Simulation summary

## amorphous SiO2 bearing 4.1 OH per nm², with adsorbed B2H6, not dissociated, surface concentration 0.69E14 cm-2
RPBE-D3//r²SCAN+rVV10 results
remark: the same calculation in r2SCAN+rVV10 missed its lab check; one small patch, and a learned potential made the glass; the surface is metastable, as it has a lower form
adsorption energy, defined as E(adsorbate/surface) − E(surface) − E(free adsorbate): -0.40 eV

## PhSH adsorbed on hydroxylated anatase TiO2(001), with 4.7 terminal OH per nm², not dissociated, surface concentration 0.78E14 cm-2
rev-vdW-DF2//r²SCAN+rVV10 results
remark: not checked against measurements; the real surface's reconstruction is left out
adsorption energy, defined as E(adsorbate/surface) − E(surface) − E(free adsorbate): -0.72 eV

## CHCNH2 adsorbed on the Co (0001) facet
rev-vdW-DF2 results
remark: this method missed its lab check
energy of adsorption (negative = exothermic): -3.13 eV
formation energy relative to CH4(g), NH3(g) and H2(g): 1.97 eV

## SiH3OH on Si-terminated Mo3Si(110)
rev-vdW-DF2 results
remark: this method missed its lab check
energy of adsorption (negative = exothermic): -1.57 eV
formation energy relative to H2O(g), SiH4(g) and H2(g): -2.21 eV

## H adatom on AlN(0001) with 0.75 ML NH2 and 0.25 ML NH3 (per top-layer Al atom), θ = 1.00 nm⁻²
rev-vdW-DF2//r²SCAN+rVV10 results
remark: not checked against measurements; a self-trapped state could be lower; the gap nearly closes, so it's sensitive to the cell and method; the slab has an unscreened polarization field
adsorption energy, defined as E(adsorbate/surface) − E(surface) − E(free adsorbate): -1.19 eV
adsorption energy with respect to 1/2 H2(g): 1.24 eV

## HNMe2 adsorbed on hydroxylated monoclinic HfO2(001), with 7.6 bridging OH per nm², not dissociated, surface concentration 0.95E14 cm-2
HSE06-D3//r²SCAN+rVV10 results
remark: not checked against measurements
adsorption energy, defined as E(adsorbate/surface) − E(surface) − E(free adsorbate): -1.16 eV

## O* on Ru(0001) with 1 ML H* in fcc hollows, θ = 0.99 nm⁻²
RPA@PBEsol//r²SCAN+rVV10 results
remark: not checked against measurements; at best metastable, as a reacted form is lower in r2SCAN+rVV10; a bond of the surface opens
adsorption energy, defined as E(adsorbate/surface) − E(surface) − E(free adsorbate): -3.15 eV

## (CH3)3CN-precovered Mo(110) (2.9 (CH3)3CN per nm²) with adsorbed NH3, lateral cell area: 1.75 nm²
rev-vdW-DF2 results
remark: this method missed its lab check on clean surfaces
energy of adsorption (negative = exothermic): -0.81 eV

## 2-butyne adsorbed on hydroxylated α-Al2O3(0001), with 15.3 bridging OH per nm², not dissociated, surface concentration 0.73E14 cm-2
ωB97M-V//r²SCAN+rVV10 results
remark: not checked against measurements
adsorption energy, defined as E(adsorbate/surface) − E(surface) − E(free adsorbate): -0.57 eV

## TiCl4 adsorbate on the Si termination of TiSi2(111) (C54 structure) with an existing chlorine adlayer of 10.3 atoms nm⁻², lateral cell area: 1.36 nm²
optB88-vdW//rev-vdW-DF2 results
remark: the same calculation in rev-vdW-DF2 missed its lab check on clean surfaces; the surface itself rearranges; the layer rearranges into a lower form than its reference; it may split as it lands; may include a further rebuilding of the surface
energy of adsorption (negative = exothermic): -0.62 eV

## cyclo-CH2CH2CH2CHCH adsorbed on the Al/Sc-terminated Al3Sc(111) surface
r²SCAN+rVV10//rev-vdW-DF2 results
remark: the same calculation in rev-vdW-DF2 missed its lab check
energy of adsorption (negative = exothermic): -0.96 eV
formation energy ΔEf with respect to gaseous CH4 and H2: 4.46 eV

## AlEt3 adsorbed on bare Si(100), with buckled dimers (p(2×2)), not dissociated, surface concentration 0.85E14 cm-2
RPBE-D3//r²SCAN+rVV10 results
remark: the same calculation in r2SCAN+rVV10 missed its lab check; counts from the monomer, though the vapour can be largely dimers; at best metastable, as a reacted form is lower in r2SCAN+rVV10
adsorption energy, defined as E(adsorbate/surface) − E(surface) − E(free adsorbate): -1.18 eV

## SiHCl3 on tetragonal WSi2(112) with Si termination
optB88-vdW//rev-vdW-DF2 results
remark: the same calculation in rev-vdW-DF2 missed its lab check
energy of adsorption (negative = exothermic): -0.50 eV
formation energy relative to HCl(g), SiH4(g) and H2(g): -3.00 eV

## HCOOH on an isolated monolayer of WSe2, not dissociated, surface concentration 0.66E14 cm-2
r²SCAN+rVV10 results
remark: not checked against measurements
adsorption energy, defined as E(adsorbate/surface) − E(surface) − E(free adsorbate): -0.25 eV

## adsorbed F atom on the bare (0001) surface of rhenium, θ = 0.95 nm⁻²
RPBE results
remark: the same calculation in r2SCAN+rVV10 missed its lab check
adsorption energy, defined as E(adsorbate/surface) − E(surface) − E(free adsorbate): -3.91 eV
adsorption energy with respect to 1/2 F2(g): -2.93 eV

## C2H4 adsorbate on the NiAl(110) slab with mixed Al–Ni termination and a pre-existing adlayer of 6.4 Al(CH3) units per nm², lateral cell area: 0.94 nm²
optB88-vdW//rev-vdW-DF2 results
remark: the same calculation in rev-vdW-DF2 missed its lab check on clean surfaces
energy of adsorption (negative = exothermic): -0.21 eV

## CH3NCH2 on Si-terminated NiSi2(111)
rev-vdW-DF2 results
remark: this method missed its lab check
energy of adsorption (negative = exothermic): -1.36 eV
formation energy relative to CH4(g), NH3(g) and H2(g): 1.75 eV

## SiF2 adsorbed on a bare TiN(100) slab, not dissociated, surface concentration 0.86E14 cm-2
vdW-DF2 results
remark: the same calculation in r2SCAN+rVV10 missed its lab check
adsorption energy, defined as E(adsorbate/surface) − E(surface) − E(free adsorbate): -1.44 eV

## Nb(OEt)5 adsorbed on bare Cu(111), not dissociated, surface concentration 0.67E14 cm-2
r²SCAN+rVV10 results
remark: this method missed its lab check; counts from the monomer, though the vapour can be largely dimers
adsorption energy, defined as E(adsorbate/surface) − E(surface) − E(free adsorbate): -1.80 eV

## SiMe3(OEt) adsorbed on 4H-SiC(0001), with one OH on each top Si atom, not dissociated, surface concentration 1.02E14 cm-2
RPBE-D3//r²SCAN+rVV10 results
remark: not checked against measurements; an idealized termination
adsorption energy, defined as E(adsorbate/surface) − E(surface) − E(free adsorbate): -0.52 eV

## MeSH adsorbed on bare Ge(100), with buckled dimers (p(2×2)), not dissociated, surface concentration 0.78E14 cm-2
r²SCAN+rVV10 results
remark: this method missed its lab check
adsorption energy, defined as E(adsorbate/surface) − E(surface) − E(free adsorbate): -1.11 eV

## H2 adsorbed on Rh(111) precovered with 4.0 Cl per nm², 1.01 nm² cell
RPBE//rev-vdW-DF2 results
remark: the same calculation in rev-vdW-DF2 missed its lab check on clean surfaces
energy of adsorption (negative = exothermic): -0.02 eV

## SiH3(NiPr2) adsorbed on bare Ta(110), coverage 0.81 per nm², intact
vdW-DF2 results
remark: the same calculation in r2SCAN+rVV10 missed its lab check; at best metastable, as a reacted form is lower in r2SCAN+rVV10
adsorption energy, defined as E(adsorbate/surface) − E(surface) − E(free adsorbate): -1.14 eV

## SiCl3N(C(CH3)(NCH3))(CH3) adsorbed on Si-terminated MnP-type RhSi(011) (axes b < a < c)
rev-vdW-DF2 results
remark: this method missed its lab check; a lower, chelated state may have been missed
energy of adsorption (negative = exothermic): -1.29 eV
E_f vs. CH4(g), NH3(g), SiH4(g), HCl(g) and H2(g): 0.17 eV